We ran harmonic transition-state theory on optB88-vdW//rev-vdW-DF2 on the reaction Mo(PF2)2(PF3)3* → Mo(PF2)(PF3)3* + PF2* on Mo(110) (remark: the same calculation in rev-vdW-DF2 missed its lab check on barriers; the path may not begin at the reactant's pose) and found that its log10(k_rev/s⁻¹) at 300 °C, per site at unit coverages is 7.9. When the reaction NH2* → NH* + H* on Ru(0001) precovered with 5.9 NH per nm² (lateral cell area: 1.02 nm²) is calculated with harmonic transition-state theory on optB88-vdW//rev-vdW-DF2 (remark: the same calculation in rev-vdW-DF2 missed its lab check on clean surfaces' barriers; counts from the reactant's rearranged layer), the log10(k_rev/s⁻¹) at 300 °C, per site at unit coverages is 1.9. When CH2NH2(ads) → CH2NH(ads) + H(ads) on hexagonal MoSi2(10-11) (Si termination) is calculated with harmonic transition-state theory on rev-vdW-DF2 (remark: this method missed its lab check on barriers), the log10(k_rev/s⁻¹) at 300 °C, per site at unit coverages is 2.0.